Computed values

* reaction CF3CH=CHCF3(g) + e⁻ → CF3CHCCF3(g) + H⁻(g), parent molecule: (E)-1,1,1,4,4,4-hexafluoro-2-butene: B2GP-PLYP-D3(BJ)//ωB97X-D3(BJ) (remark: not checked against measurements) thermodynamic energy threshold E_thr at 0 K 4.36 eV
* α-Al2O3 in R-3c, Cl on O's site, charge +1: r²SCAN O Bader charge (mean of 2 atoms, 4.0 Å from defect centre) -1.67 e
* N2O adsorbed on α-cristobalite SiO2(101) with 2.4 –OSi(CH3)3 and 2.4 –OH per nm², coverage 0.61 per nm², reacted: CH3N2O (with CH3 from the surface, on Si): RPBE-D3//r2SCAN+rVV10 (remark: not checked against measurements; one of several forms of this termination; other products may be lower) reactive adsorption energy from the gas (negative if exothermic) -0.25 eV
* RhCl adsorbed on Rh(111) precovered with 2.0 CN per nm², 1.01 nm² cell: RPBE//rev-vdW-DF2 (remark: the same calculation in rev-vdW-DF2 missed its lab check on clean surfaces) formation energy relative to Rh(s), HCl(g) and H2(g) -0.64 eV, adsorption energy penalty vs. the clean surface (positive = weaker binding) -1.18 eV
* amorphous In-Ga-Zn-O (In:Ga:Zn = 2:1:1), O atom (bonded to 2 In, 1 Ga and 1 Zn; 3.82 Å from the defect) at an O vacancy holding two H (charge 0; as two H on metals; the missing O was bonded to 4 In; nearest metals In at 1.9 Å, In at 2.4 Å, In at 2.6 Å, In at 3.5 Å and In at 3.6 Å): HSE06 on r2SCAN geometries (remark: such values missed their lab check; a learned potential made the glass; includes a lasting rearrangement of the glass) NQCC C_Q for ¹⁷O 3.10 MHz
* amorphous In-Ga-Zn-O (In:Ga:Zn = 1:3:6), O atom (bonded to 1 In, 1 Ga and 1 Zn at 1.84 to 2.05 Å), defect-free, melt-quenched sample 2: r2SCAN with semicore states (remark: such values missed their lab check; a learned potential made the glass) NQCC C_Q for ¹⁷O 5.46 MHz
* tellurantimony (antimony telluride), Si_i: DD-RSH-CAM nearest-neighbor Si-Te distance (charge state +2) 2.54 Å
* bare RuAl(110), C atom (bonded to H, 2 C and Ru, and to Ru of the surface; one of 2 alike) of intact adsorbed RuCp2, coverage 1.00 per nm²: PBEsol ΔSCF on r2SCAN+rVV10 geometries (remark: its lab check passed, but had no case like this; at best metastable, as a reacted form is lower) binding energy of the C 1s photoemission line (zero at the Fermi level, calibrated using one measured line) 284.96 eV